[GGA-PBEsol] titanium vanadium cobalt silicide TiVCo2Si2 [Pmn2_1]: DOS within ~0.4 eV of EF = 0.818 states/eV per atom
[GGA-PBEsol] α-germanium(110) slab, H-terminated 4.0 Å slab: E_vac − E_CBM = 3.09 eV
[PBE+D3(BJ)] GaIn5Se3Te3 [Cm], 2D sheet, 2 ML (remark: doubtful): E_vac − E_CBM = 4.28 eV
[r²SCAN] lacunar spinel GaS8V4(001) slab [F-43m], 4.8-Å-thick slab: net magnetic moment μ = 0.38 μB/atom
[GGA-PBEsol] tungsten molybdenum carbide WMoC2 [Pmm2], Nb substitutional on Mo, 12.5% Nb doping: lattice constant a = 2.820 Å, b-axis lattice constant = 2.902 Å, length of lattice vector c = 5.030 Å, average bond length at the dopant site (6 nearest neighbors) = 2.224 Å, lattice volume change on a per-atom basis = 0.666 %
[GGA-PBE] hafnium zirconium carbide HfZrC2 [R-3m], F substitutional on C, 12.5% F doping: lattice constant a = 3.316 Å, length of lattice vector c = 16.25 Å, average bond length at the dopant site (6 nearest neighbors) = 2.441 Å, lattice volume change on a per-atom basis = 0.757 %
[GGA-PBEsol] Co2Pd intermetallic, (001) slab, slab thickness ca. 12 Å, Miller indices {110} in the underlying cubic lattice, Mn substitution at the outermost Co positions: average distance from each atom to its closest neighbor = 2.505 Å, thickness d from the bottommost to the topmost atom = 10.77 Å, nearest-neighbor distance between a substituted site and the rest of the film = 2.569 Å
[GGA-PBEsol] Cd3MgO8SiSn [R3m]: volume per atom = 12.2 A^3/atom
[MACE-MPA-0 (machine-learned potential)] barium strontium hafnium oxide BaSrHf6O12 [R3m]: bulk modulus = 121 GPa
[GGA-PBEsol] GaAl4Sb5 [Imm2], (100) surface, 4.3 Å film: E_vac − E_CBM = 3.78 eV
[r²SCAN] tungsten chromium silicide WCrSi4 [C2/m], (100) slab, 15.3-Å-thick slab (remark: doubtful): DOS within ~0.2 eV of EF = 0.304 states/eV per atom
[SCAN] scandium indium aluminum oxide ScInAl2O6 [R3], neutral In antisite on the Al site (site 1 of 2), 40 atoms per supercell, pure elements as reference (remark: doubtful: it includes the strain energy of another functional's geometry): ΔEf = 4.48 eV
[GGA-PBE] titanium niobium molybdenum carbide TiNb3Mo2C3 [P3m1], vanadium substitutional on Ti, 1 of 4 replaced: lattice constant a = 3.092 Å, length of lattice vector c = 14.50 Å, average bond length at the dopant site (3 nearest neighbors) = 2.059 Å, lattice volume change on a per-atom basis = -0.540 %
[LDA] tin germanide Sn3Ge5 [P-43m]: DOS within ~0.4 eV of EF = 0.053 states/eV per atom, mixing enthalpy (reference states: Ge and Sn, both in space group Fd-3m) = 52.59 meV per atom
[r²SCAN] wurtzite cadmium monosulfide(10-10) slab [P6_3mc], 10.9-Å-thick slab (remark: doubtful: it includes the strain energy of another functional's geometry): surface energy σ = 0.42 J/m²
[GGA-PBEsol] tungsten molybdenum telluride WMoTe4 [Pmma], 2D sheet, 1L nanosheet: VBM depth below vacuum = 4.74 eV
[GGA-PBE] niobium tin sulfide NbSnS4 [P2/m]: DOS within ~0.4 eV of EF = 0.353 states/eV per atom
[LDA] HfTe2, sheet: work function Φ = 5.04 eV
[r²SCAN] CoCu intermetallic [P-6m2], (11-20) slab, 4.9-Å-thick slab (remark: doubtful: it includes the strain energy of another functional's geometry): surface energy σ = 2.18 J/m²
[r²SCAN] InGaAlN3 [P3m1] (remark: doubtful: it includes the strain energy of another functional's geometry): enthalpy of formation = -0.68 eV/atom
[GGA-PBE] ScInN2 [R-3m], neutral N vacancy, 28-atom cell: mean radial displacement of the defect's first coordination shell (positive outward) = 0.021 Å, maximum host-atom displacement Δr_max = 0.129 Å
[HSEsol] cubic perovskite caesium cadmium fluoride [Pm-3m], Rb substitutional on Cs, 1 of 8 replaced: computed maximum gap around the Fermi energy = 5.231 eV, computed ε(lowest unoccupied) − ε(highest occupied) = 5.231 eV
[PBE0@PBE] vacancy-ordered double perovskite cesium hexabromoplatinate(IV), (110) slab, 7.5-Å-thick slab: VBM depth below vacuum = 7.65 eV
[GGA-PBEsol] 2H-carborundum(10-10) slab [P6_3mc], H-terminated 13.3 Å slab: E_vac − E_CBM = 2.45 eV
[revPBE] Ge3N4 (trigermanium tetranitride) [I-43d], neutral N vacancy, 28-site supercell: computed maximum gap around the Fermi energy = 1.045 eV, computed ε(lowest unoccupied) − ε(highest occupied) = 0.000 eV
[rigid-ion Morse (force field)] GeO8SiSn2 [Pmmm]: isotropic shear modulus μ (Hill approximation) = 122.3 GPa, Young's modulus E in the Hill approximation = 316.1 GPa, largest normal-mode wavenumber at the simulation cell's Brillouin-zone center = 937.1 cm⁻¹, Voigt-Reuss-Hill Poisson ratio ν_VRH = 0.292, polycrystalline longitudinal elastic wave velocity vl = 8.183 km s⁻¹, transverse wave speed cT in a polycrystalline solid = 4.432 km s⁻¹
[RPBE] LaCuOS (lanthanum copper oxysulfide) [P4/nmm], (100) slab, 4.0-Å-thick slab: VBM depth below vacuum = 4.13 eV
[BLYP] thallium vanadium carbide TlVC2 [R3m], neutral Tl vacancy, 28 atoms per supercell, pure elements as reference (remark: doubtful: it includes the strain energy of another functional's geometry): ΔEf = 1.46 eV
[r²SCAN] Y2O3 (yttrium sesquioxide), (100) slab, thickness of about 11 Å, with substitution of the outermost O by Se: VBM depth below vacuum = 4.88 eV
[GGA-PBE] MoS2Te2W, 2D sheet: VBM depth below vacuum = 4.90 eV
[vdW-DF-C09] Na4CuPdF8 [P-1]: enthalpy of formation = -2.32 eV/atom
[GGA-PBE] PdPt5Ga2 intermetallic [I4/mmm]: DOS within ~0.4 eV of EF = 0.656 states/eV per atom